formula & symmetry & theory & remark & highest phonon wavenumber at q = 0 (without LO–TO splitting) [cm⁻¹] \\
\hline
RuTi$_{2}$C & No. 194 & PET-OMat-S (machine-learned potential) & without LO-TO splitting & 580 \\
SnIrTe$_{4}$ & No. 10 & HSE06+D3(BJ) & without LO-TO splitting & 199 \\
Ga$_{4}$ZnNi$_{3}$Sr$_{2}$ & No. 115 & GGA-PBEsol & without LO-TO splitting & 217 \\
Mn$_{3}$B & No. 121 & MACE-MPA-0 (machine-learned potential) & without LO-TO splitting & 536 \\